First-principles data

* Ba2YS3 [P-3m1, #164]: PBEsol E_form -2.13 eV per atom